{"compound": "LaAl3O6", "space_group": "C2/c", "system": "(001) slab, film 10.9 angstroms in thickness", "method": "HISS", "ionization potential [eV]": 7.49}